DFT results

BaGe₂Ir₂ in Fddd, No. 70 was studied in DFT (r2SCAN), where its shortest Ir–Ge distance equals 2.43 Å and its shortest Ba–Ge distance equals 3.35 Å.